Compound & Case & Method & Remark & ΔG⦵ at 25 °C [kJ mol⁻¹] \\
\hline
aqueous conversion of [CuBr2(H2O)3] (square pyramidal, doublet) to [CuBr2(H2O)3] (trigonal bipyramidal, doublet) & - & ωB97M-V/SMD//B3LYP-D4 with 12 explicit outer waters and a learned potential's vibrations & not checked against measurements; unsure by about 10 kJ/mol & 7.0 \\
aqueous conversion of [Mn(C6H4O2)2(H2O)]²⁻ (trigonal bipyramidal, sextet, ligand bound by 4 phenolic O) to [Mn(C6H4O2)2]²⁻ (tetrahedral, sextet, ligand bound by 4 phenolic O) & balanced by liquid water; ligand, in any protonation state: catecholate & ωB97M-V/SMD//B3LYP-D4 with 12 explicit outer waters and a learned potential's vibrations & not checked against measurements; unsure by about 10 kJ/mol & 30.0 \\
aqueous conversion of [Sc(C4H5O6)(H2O)6]²⁺ (dodecahedral, singlet, ligand bound by 1 alcohol OH and 1 carboxyl O, protonated at alcohol O, carboxyl O and coordinated alcohol O) to [Sc(C4H5O6)(H2O)7]²⁺ (square antiprismatic, singlet, ligand bound by 1 carboxyl O, protonated at alcohol O ×2 and carboxyl O) & balanced by liquid water; ligand, in any protonation state: L-tartrate & r2SCAN-D4/SMD//B3LYP-D4 with no outer waters & not checked against measurements & 3.6 \\
aqueous conversion of [RuO(C2O4)(H2O)3] (octahedral, triplet, ligand bound by 2 carboxyl O) to [Ru(C2O4)(OH)2(H2O)2] (octahedral, singlet, ligand bound by 2 carboxyl O) & balanced by liquid water; ligand, in any protonation state: oxalate & LC-ωPBE-D3(BJ)/SMD//B3LYP-D4 with no outer waters & not checked against measurements & 32.9 \\
aqueous conversion of [Ba(H2O)9]²⁺ (capped square antiprismatic, singlet) to [Ba(H2O)8]²⁺ (square antiprismatic, singlet) & H₂O(l) used to balance the equation & ωB97M-V/SMD//B3LYP-D4 with 12 explicit outer waters and a learned potential's vibrations & not checked against measurements; unsure by about 10 kJ/mol & 4.0 \\
aqueous conversion of [Hg(CH2N5)2(H2O)2] (distorted seesaw, singlet, ligand bound by 2 ring N) to [Hg(CH2N5)2(H2O)] (T-shaped, singlet, ligand bound by 2 ring N) & balanced by liquid water; ligand, in any protonation state: 5-aminotetrazolate & r2SCAN-D4/SMD//B3LYP-D4 with no outer waters & not checked against measurements & 0.0 \\
the aqueous conversion of [La(C4H3O6)(H2O)6] (tricapped trigonal prismatic, singlet, ligand bound by 1 alcohol O, 1 alcohol OH and 1 carboxyl O, protonated at coordinated alcohol O) to [La(C4H3O6)(H2O)5] (dodecahedral, singlet, ligand bound by 1 alcohol O, 1 alcohol OH and 1 carboxyl O, protonated at coordinated alcohol O) & balanced by liquid water; ligand, in any protonation state: L-tartrate & r2SCAN-D4/SMD//B3LYP-D4 with no outer waters & not checked against measurements & -0.3 \\
aqueous conversion of [Zr(C3H3O4)(OH)(H2O)4]²⁺ (pentagonal bipyramidal, singlet, ligand bound by 2 carboxyl O, protonated at carboxyl O) to [Zr(C3H3O4)(OH)(H2O)5]²⁺ (dodecahedral, singlet, ligand bound by 2 carboxyl O, protonated at carboxyl O) & balanced by liquid water; ligand, in any protonation state: malonate & LC-ωPBE-D3(BJ)/SMD//B3LYP-D4 with no outer waters & not checked against measurements & 10.9 \\
aqueous conversion of [Ru(SO4)(OH)(H2O)4]⁻ (octahedral, singlet, ligand bound by 1 sulfuryl O) to [Ru(SO4)(OH)(H2O)3]⁻ (octahedral, singlet, ligand bound by 2 sulfuryl O) & balanced by liquid water; ligand, in any protonation state: sulfate & LC-ωPBE-D3(BJ)/SMD//B3LYP-D4 with no outer waters & not checked against measurements & 23.5 \\
aqueous conversion of [WO2(H2SiO4)(H3SiO4)(OH)(H2O)]²⁻ (distorted octahedral, singlet, ligand bound by 2 O, protonated at O ×5) to [WO2(H2SiO4)(H3SiO4)(OH)]²⁻ (octahedral, singlet, ligand bound by 3 O, protonated at O ×5) & balanced by liquid water; ligand, in any protonation state: silicate & LC-ωPBE-D3(BJ)/SMD//B3LYP-D4 with no outer waters & not checked against measurements & -5.2 \\
aqueous conversion of [Sn(C3H4N2)2(H2O)3]²⁺ (roughly square pyramidal, singlet, ligand bound by 2 ring N, protonated at ring N ×2) to [Sn(C3H4N2)2(H2O)]²⁺ (trigonal pyramidal, singlet, ligand bound by 2 ring N, protonated at ring N ×2) & balanced by liquid water; ligand, in any protonation state: pyrazole & r2SCAN-D4/SMD//B3LYP-D4 with no outer waters & not checked against measurements & 4.0 \\
aqueous conversion of [Ca(C5H7O2)(OH)(H2O)3] (octahedral, singlet, ligand bound by 2 carbonyl O) to [Ca(C5H7O2)(OH)(H2O)4] (capped trigonal prismatic, singlet, ligand bound by 2 carbonyl O) & balanced by liquid water; ligand, in any protonation state: acetylacetonate & ωB97M-V/SMD//B3LYP-D4 with 12 explicit outer waters and a learned potential's vibrations & not checked against measurements; unsure by about 10 kJ/mol & 10.0 \\
aqueous conversion of [Ce(C6H8N3O2)(H2O)7]²⁺ (tricapped trigonal prismatic, doublet, ligand bound by 1 amine N and 1 carboxyl O, protonated at ring N) to [Ce(C6H8N3O2)(H2O)6]²⁺ (tricapped trigonal prismatic, doublet, ligand bound by 1 amine N, 1 carboxyl O and 1 ring N, protonated at ring N) & balanced by liquid water; ligand, in any protonation state: L-histidinate & ωB97M-V/SMD//B3LYP-D4 with 12 explicit outer waters and a learned potential's vibrations & not checked against measurements; unsure by about 10 kJ/mol & 16.0 \\
the aqueous conversion of [AsO3(H3SiO4)]²⁻ (tetrahedral, singlet, ligand bound by 1 O, protonated at O ×3) to [AsO2(H2SiO4)(OH)]²⁻ (tetrahedral, singlet, ligand bound by 1 O, protonated at O ×2) & balanced by liquid water; ligand, in any protonation state: silicate & ωB97M-V/SMD//B3LYP-D4 with 12 explicit outer waters and a learned potential's vibrations & not checked against measurements; unsure by about 10 kJ/mol & 15.0 \\
the aqueous conversion of [TiO(C2H6O2)(H2O)3]²⁺ (distorted octahedral, singlet, ligand bound by 2 alcohol OH, protonated at coordinated alcohol O ×2) to [Ti(C2H5O2)(OH)(H2O)4]²⁺ (octahedral, singlet, ligand bound by 1 alcohol O, protonated at alcohol O) & balanced by liquid water; ligand, in any protonation state: ethylene glycol & ωB97M-V/SMD//B3LYP-D4 with no outer waters & not checked against measurements & 9.3 \\
aqueous conversion of [Hf(C8H4O4)(OH)2(H2O)3] (distorted pentagonal bipyramidal, singlet, ligand bound by 2 carboxyl O) to [Hf(C8H5O4)(OH)3(H2O)2] (octahedral, singlet, ligand bound by 1 carboxyl O, protonated at carboxyl O) & balanced by liquid water; ligand, in any protonation state: phthalate & ωB97M-V/SMD//B3LYP-D4 with no outer waters & not checked against measurements & 1.6 \\